First-principles data

HSE06 hybrid DFT run on Sr₃SiH₂ (Cmcm) finished: heat of formation = -0.45 eV per atom
r2SCAN meta-GGA run on AgCNS (C2/c), +2.25% shear, axes [100] and [010] finished: ⟨d_NN⟩ = 1.525 angstrom, shortest Ag nearest-neighbour distance = 2.116 angstrom, distance from Ag to its farthest first-shell neighbor = 2.129 angstrom
HSE06 hybrid DFT run on Sc₃Au₂Al₂Zn₂ (Cm) finished: theoretical bandgap energy = 0.00 eV
r2SCAN meta-GGA run on ScFeAl₂ (Cmcm), magnetic moments reversed on every other (001) plane finished: density of states within about 0.4 eV of the Fermi energy = 0.658 states/eV per atom, maximum local spin moment = 1.793 μB
r2SCAN meta-GGA run on Mo3W5 (Im-3m) finished: mean atomic volume = 15.8 A^3/atom
GGA-PBEsol run on Ti₂NbCu₆Al₃ (P4/mmm), -1.5% biaxial strain in (001), no Poisson relaxation finished: density of states within about 0.4 eV of the Fermi energy = 0.612 states/eV per atom, degree of spin polarisation around E_F = 0.31 %, maximum local spin moment = 0.383 μB, strain energy per atom = 6.152 meV per atom, average in-plane normal stress (+ tensile, − compressive) = -5.027 GPa
rSCAN run on Ru₂NiAl₃ (P4/mmm) (remark: doubtful: it includes the strain energy of another functional's geometry) finished: heat of formation = -0.73 eV per atom
HISS run on UAgSb₂ (P4/nmm) finished: theoretical bandgap energy = 0.00 eV
r2SCAN meta-GGA run on NbRh₅ (Cmmm) finished: a-axis lattice constant = 3.853 angstrom, b-axis lattice constant = 11.52 angstrom, unit-cell parameter c = 3.866 angstrom, ρ = 11.76 g/cm^3, ⟨d_NN⟩ = 2.691 angstrom, shortest Nb nearest-neighbour distance = 2.688 angstrom
GGA-PBEsol run on RbPrS2 (R-3m), -0.75% biaxial strain in the (0001) plane finished: relative change in the (0001) interplanar spacing = 0.530 %
PET-OMat-S (machine-learned potential) run on MgBe3Se4 (P-43m), +3% biaxial strain in the (001) plane, other dimensions held finished: strain energy per atom = 15.10 meV per atom, average in-plane normal stress (+ tensile, − compressive) = 3.864 GPa
GGA-PBEsol run on BaLaCuS₂Te (Cmcm) finished: mean atomic volume = 28.6 A^3/atom
MACE-MPA-0+D3(BJ) (machine-learned potential) run on InGa₃Al₄Sb₈ (R3m) (remark: without LO-TO splitting) finished: highest phonon wavenumber at q = 0 (without LO–TO splitting) = 307 cm⁻¹
MACE-MPA-0 (machine-learned potential) run on Ba₂Ag₄In₃Ga (P4̄m2), ε_[110] = -0.5%, uniaxial finished: strain energy per atom = 0.049 meV per atom, uniaxial tensile stress (negative in compression) = -0.113 GPa
GGA-PBEsol run on MgCu₂SiSe₄ (Pmn2₁), ε_[010] = -0.5%, uniaxial finished: m_e* = 0.12 mₑ
HSE06 hybrid DFT run on TaNbSn₄ (I422) finished: heat of formation = -0.08 eV per atom
TASK run on Sr2FeMoO6 (P4/mmm) finished: theoretical bandgap energy = 0.00 eV [observed: Sr2FeMoO6 (double perovskite, P4/mmm): band gap = 0 eV (metallic, no gap)]
HISS run on C₄H₈N₂O₂Se (P1̄), 1.5 GPa finished: theoretical direct band gap = 3.708 eV, m_h* (harmonic average over directions) = 2.891 mₑ
MACE-MPA-0 (machine-learned potential) run on CrMn₃ (Pm3̄m) finished: C11 = 77.15 GPa, C12 = 89.45 GPa, C44 = 86.63 GPa
DD-RSH-CAM run on Cs₃TaO₄ (I4̄2m) finished: theoretical bandgap energy = 6.61 eV
HSE06+D3(BJ) run on C₁₆H₄Cl₄N₄ (P1̄), +1% biaxial strain in (001), no Poisson relaxation finished: theoretical bandgap energy = 2.36 eV
HSE06 hybrid DFT run on In2AlGaSe4 (P1), +1.6% biaxial strain in the (010) plane, other dimensions held finished: theoretical bandgap energy = 0.82 eV
TASK run on C10H8Br2Cl2N2Pd (P-1), at 2 GPa (remark: doubtful) finished: m_e* = 8.98 mₑ
HSE06 hybrid DFT run on MgCd₃O₄ (Pmmm) finished: a-axis lattice constant = 3.242 angstrom, b-axis lattice constant = 4.627 angstrom, unit-cell parameter c = 6.572 angstrom, ρ = 7.167 g/cm^3, ⟨d_NN⟩ = 2.256 angstrom, shortest Cd nearest-neighbour distance = 2.281 angstrom